With Boltzmann equation in r²SCAN, we obtain for CaZn7O8 in P3m1 an anisotropy factor κ_lat(max)/κ_lat(min) at T = 300 K from the BTE with the r2SCAN meta-GGA of 1.09, a worst-direction phonon thermal conductivity k_ph at 300 K (Boltzmann transport, r2SCAN) of 12.71 W/mK, a mean relative spectral width of the phonon modes at 300 K from Boltzmann transport theory at the r²SCAN level of 1.33 % and an average lattice thermal conductivity at 300 K (r2SCAN) of 13.1 W/mK.